Q: What does TASK on r2SCAN geometries give for GaN (P63mc) at a doping level of 2.7×10²¹ cm⁻³ (6.25% substitution of N by Si) (non-SOC calculation, ordered array of neutral impurities, host at its undoped r2SCAN lattice constants) (remark: not checked against measurements; the valence band edge is ill-defined)?
A: The calculated mean energy of the lowest minority-spin impurity band in the gap (above the valence band edge) is 0.25 eV, the calculated bottom of the lowest minority-spin impurity band in the gap (above the valence band edge) is -0.40 eV, the calculated top of the lowest minority-spin impurity band in the gap (above the valence band edge) is 0.73 eV, the degree of occupation of the lowest minority-spin impurity band in the forbidden gap is 100 %, the share on Si of the lowest minority-spin impurity band in the gap is 22 % and the fraction of the lowest minority-spin in-gap impurity band localized on the neighbors of Si is 34 %.

Task: estimate the HSE06 result for aluminum incorporated on the germanium sublattice in rutile GeO2 (charge 0, spin 1/2, about Cs symmetry, nucleus: O with 3 Ge at 1.89 to 1.90 Å, 2.66 Å from the atom with the most spin, mean of 2 alike).
Answer: atomic p spin population ρp (PAW sphere) 0.024 electrons

Task: estimate the HSE06 ΔSCF on r2SCAN+rVV10 geometries result for a surface Ga atom (bonded to 3 O, and to C of the adsorbate; 1.5 Å below the adsorbate-free surface's top heavy atom) beside reacted GaMe3 (split into C2H6Ga (on O) and CH3 (on Ga)) on clean surface of InGaZnO4 in the amorphous phase (θ = 0.86 nm⁻²) (remark: its lab check passed, but had no case like this; one small patch, and a learned potential made the glass; other products may be lower).
Answer: binding energy offset of the gallium 2p3/2 photoemission peak from the substrate's own peak -0.75 eV

Q: What does r2SCAN+rVV10 give for Zr substitutional at the Mo site of freestanding single-layer 2H-MoSe2 (remark: such values missed their lab check)?
A: The (−1/−2) CTL above the VBM is 1.40 eV, the (−1/−2) CTL below the CBM is 0.17 eV and the vacuum-aligned ε(-1/-2) is -4.18 eV.

Q: What does unimolecular rate theory on PBE0-D3(BJ) give for gaseous IrF4 (10 Pa in 100 Pa of N2) (remark: the same calculation in ωB97M-V missed its lab check on main-group rates)?
A: The log10 of the upper-bound overall first-order rate of one-step unimolecular decomposition in s⁻¹ at 100 °C is -36.5, the log10 of the upper-bound overall first-order rate of one-step unimolecular decomposition in s⁻¹ at 200 °C is -25.6, the log10 of the upper-bound overall first-order rate of one-step unimolecular decomposition in s⁻¹ at 300 °C is -18.7 and the log10 of the upper-bound overall first-order rate of one-step unimolecular decomposition in s⁻¹ at 400 °C is -13.9.

Task: estimate the rev-vdW-DF2 result for the CH3 adlayer on the Si-terminated RhSi(011) surface (MnP-type structure, axes b < a < c) (1.58 nm² of surface per periodic cell) (remark: not checked against measurements).
Answer: integral adsorption energy per adsorbate at 0.6 nm⁻² (negative if bound) -2.63 eV, integral adsorption energy per adsorbate at 2.5 nm⁻² (negative if bound) -2.63 eV, integral adsorption energy per adsorbate at 3.8 nm⁻² (negative if bound) -2.59 eV, integral adsorption energy per adsorbate at 5.1 nm⁻² (negative if bound) -2.57 eV, integral adsorption energy per adsorbate at 6.3 nm⁻² (negative if bound) -2.39 eV and integral adsorption energy per adsorbate at 7.6 nm⁻² (negative if bound) -2.26 eV

Q: What does HSE06 give for an O vacancy occupied by a single H atom in amorphous In-Ga-Zn-O (In:Ga:Zn = 4:1:1) (site-averaged, Fermi level at the conduction band minimum (n-type limit), ½O2 and ½H2 references) (remark: a learned potential made the glass; not checked against measurements)?
A: The formation energy in charge state +1 is 2.92 eV.

Task: estimate the r2SCAN+rVV10 result for the reaction Si-CH3 + CH3OH → Si-OCH3 + CH4 of one molecule with one Si-CH3 bond in amorphous SiCN:H with a hydrogen content of 39 at.% (simulation cell Si36N22C28H54) (at one 1.87 Å bond picked as typical, with the attacked Si bonded to 1 H and 3 C, and the leaving C to 3 H and 1 Si at angles of 105°, 113° and 114° to the bond, in the product) (remark: the glass is a bond-switching model).
Answer: interatomic distance from the attacked Si center to the O of the reacting molecule 1.65 Å

Task: estimate the PBEsol ΔSCF on r2SCAN+rVV10 geometries result for a Mg atom (bonded to 2 C, and to 4 Ru of the surface) of intact adsorbed MgCp2 on Ru(0001) (clean surface) (θ = 0.99 nm⁻²) (remark: its lab check passed, but had no case like this; partly dissociated, with a bond stretched by over 18%; its calibration, in a metal, may not carry over).
Answer: binding energy of the Mg 2p3/2 photoemission line (zero at the Fermi level, calibrated using one measured line) 49.63 eV

Q: What does LAK on r2SCAN geometries give for an O atom (neighbours Ga at 1.85 Å (which has 4 O), In at 2.12 Å (6 O), In at 2.13 Å (3 O); 3.08 Å from the defect) at an O vacancy (charge +1; the missing O was bonded to 1 In and 2 Ga; nearest metals In at 1.7 Å, Ga at 2.0 Å, Ga at 2.0 Å, Ga at 3.6 Å and Ga at 3.8 Å) in amorphous oxide with a metal composition of In:Ga:Zn = 1:2:1 (remark: a learned potential made the glass; this form is never the stable one in HSE06)?
A: The s-orbital spin population in the atom's PAW sphere is 0.004 electrons and the p-electron spin moment of the atom within its PAW sphere is 0.052 electrons.

Task: estimate the rev-vdW-DF2 with HSE06 band edges result for Sn on Hf's site in 1T-HfS2 [P-3m1] (with the pure elements as reservoirs) (remark: not checked against measurements).
Answer: defect formation energy with EF halfway between the VBM and CBM 4.07 eV and defect charge state q (EF at midgap) 0.00 e

Q: What does LDA give for wurtzite-structure AlN with 4.17% of its cation sites occupied by B ((0001) thin film, in-plane biaxial strain 0%, one Al46B2N48 quasirandom supercell, homogeneous ferroelectric switching along the path through the planar h-BN-like configuration)?
A: The c-axis spontaneous polarization, half the polarization change on switching is 138.2 μC/cm2.

Q: What does GGA-PBEsol give for interstitial B at the coincidence interface of NiAl(110) with Ta-terminated WC-type TaN(0001) (1.51 nm² of interface per solute atom, surface cell ratio 13:20, relative rotation 16.1°, residual TaN strain 1.5% / -0.6%) (remark: the same calculation in r2SCAN missed its lab check; an idealized interface, with no sites tried inside the TaN; the conductor would break within itself first)?
A: The Δ(2γ_int) per solute atom in the Rice-Wang model, solute on the NiAl fracture surface (negative = embrittling) is 1.11 eV.

Q: What does r2SCAN ΔSCF give for an In atom (with a share of the trapped electrons; neighbours O at 2.11, 2.19 and 2.33 Å; nearest metal Ga at 2.99 Å; 2.05 Å from the defect) at an O vacancy holding one H (charge -1; as H on metal; the missing O was bonded to 2 In and 1 Ga; nearest metals Ga at 1.8 Å, In at 1.8 Å, In at 2.0 Å, Ga at 3.2 Å and Ga at 3.2 Å) in amorphous oxide with a metal composition of In:Ga:Zn = 1:3:2 (remark: not checked against measurements; a learned potential made the glass; it may ionize in a larger cell; metals trap two of the electrons, and in HSE06 such forms are almost never as stable as charge +1; without the cell's charged background, about 0.2 eV higher per unit of positive charge)?
A: The indium 3d core-level binding energy minus its mean value in the film without defects is -1.00 eV.

Q: What does r²SCAN give for InP [F-43m] (in tension along [221], other stresses relaxed)?
A: The frequency of the softest non-translational phonon mode in a small supercell under 17.5% tensile strain (negative values denote imaginary modes) is 1.68 THz.

Q: What does detailed balance with unit sticking on optB88-vdW//rev-vdW-DF2 give for the iodine adatom on the TiSi (210) facet terminated by Si (axis convention b < c < a) (remark: the same calculation in rev-vdW-DF2 missed its lab check on binding energies)?
A: The log₁₀ of the desorption rate coefficient in s⁻¹ at 200 °C is -14.5, the log₁₀ of the desorption rate coefficient in s⁻¹ at 300 °C is -9.6 and the log₁₀ of the desorption rate coefficient in s⁻¹ at 400 °C is -6.1.